DFT results

According to DFT (PBE), the (1 0 0) D022 VNi$_{3}$ surface (3.5 Å thick film) (remark: doubtful: it includes the strain energy of another functional's geometry) has a specific surface energy of 2.64 J/m².